Computed values

CaCoGa₄ intermetallic (P2₁/m, #11) | DFT-r2SCAN | average DOS within approximately ±0.4 eV of the Fermi level 0.496 states/eV per atom
CuSc₄C₂Sb (P-6m2, #187) | HSE12s | average DOS within approximately ±0.4 eV of the Fermi level 0.447 states/eV per atom
Rh₃Ga₄ intermetallic (R-3m, #166), gold substitutional on rhodium (14-fold site), 1 in 12 | r2SCAN+SOC | average DOS within approximately ±0.4 eV of the Fermi level 0.369 states/eV per atom
MgIr₄Zn₂Ga intermetallic (P4/mmm, #123), neutral gallium-on-zinc antisite (site 2 of 2), 32-atom cell | DFT (LDA) | average DOS within approximately ±0.4 eV of the Fermi level 0.521 states/eV per atom
ordered Sr₀.₇₅Ca₀.₂₅Zn (P4/mmm, #123) | BEEF-vdW | average DOS within approximately ±0.4 eV of the Fermi level 0.714 states/eV per atom
Co3Se4 (C2/m) | r2SCAN+SOC | average DOS within approximately ±0.4 eV of the Fermi level 0.408 states/eV per atom | highest spin magnetic moment among all atomic sites 1.918 μB | largest magnitude of the atomic orbital moment μ_L 0.082 μB
Ti₁₂AgIn₃ intermetallic (P4/mmm, #123), silicon substitutional on indium (site 2 of 2), 1 in 6 | vdW-DF-C09 | average DOS within approximately ±0.4 eV of the Fermi level 1.325 states/eV per atom
Y₃IrPd₂Al₃ intermetallic (P31m, #157) | DFT-r2SCAN | average DOS within approximately ±0.4 eV of the Fermi level 0.650 states/eV per atom
HfIrAl₅ intermetallic (P4/mmm, #123), neutral iridium-on-aluminum antisite (11-fold site), 56-atom cell | r2SCAN+rVV10 | average DOS within approximately ±0.4 eV of the Fermi level 0.293 states/eV per atom
platinum silver silicide Pt₅AgSi (P4/mmm, #123), neutral hydrogen interstitial, 28-atom cell | DFT-HSE06 | average DOS within approximately ±0.4 eV of the Fermi level 0.507 states/eV per atom
ordered V₃W₀.₅Mo₀.₅ (P4/mmm, #123) | TM | average DOS within approximately ±0.4 eV of the Fermi level 1.398 states/eV per atom
Mg14GaSn (Amm2), neutral Ga-on-Mg antisite (site 2 of 7), 32-atom cell | DFT-PBEsol | average DOS within approximately ±0.4 eV of the Fermi level 0.401 states/eV per atom
A15 V3Au (Pm-3n), Bi substituting for V, 1 in 24 | DFT-PBEsol | average DOS within approximately ±0.4 eV of the Fermi level 1.302 states/eV per atom
EuFe₄Al₈ intermetallic (I4/mmm, #139) | DFT-r2SCAN | average DOS within approximately ±0.4 eV of the Fermi level 0.802 states/eV per atom | degree of spin polarisation around E_F 17.08 % | highest spin magnetic moment among all atomic sites 6.643 μB
VCr₃ intermetallic (P4/mmm, #123), neutral chromium vacancy (next to 8 Cr), 32-atom cell | SG4 | average DOS within approximately ±0.4 eV of the Fermi level 0.816 states/eV per atom
Ti6Ga2C (P4/mmm), neutral C interstitial, 36-atom cell | r2SCAN+D3(BJ)-ATM | average DOS within approximately ±0.4 eV of the Fermi level 0.812 states/eV per atom